Calculated properties

We ran PBEsol on AlPtS<sub>2</sub> (aluminum platinum sulfide) (#166) and found that its enthalpy of formation is -0.57 eV/atom.
We ran PET-OMAD-S+D3(BJ) (machine-learned potential) on SnSi5N8 (Pm) and found that its enthalpy of formation is -1.01 eV/atom.